Computed values

| Compound | Symmetry | System | Functional | Remark | Binding energy of interstitial Cl to the vacancy (positive if they attract, without zero-point energy) [eV] | Binding energy of interstitial Cl to the vacancy (positive if they attract, with zero-point energy from r2SCAN) [eV] |
|---|---|---|---|---|---|---|
| Au | Fm-3m | Cl trapped at a vacancy, Cl next to 12 Au | r2SCAN+rVV10 on rescaled r2SCAN geometries | not checked against measurements; the small cell strains the interstitial, raising its energy | 2.72 | 2.74 |